Calculated properties

## gaseous SiMe(NH2), name: amido(methyl)silicon
G0W0@ωB97X-D3(BJ)//ωB97X-D3(BJ) results
remark: not checked against measurements
binding energy of occupied level 6, counted from the highest, with levels of like energy grouped: 22.4 eV
binding energy of occupied level 7, counted from the highest, with levels of like energy grouped: 27.0 eV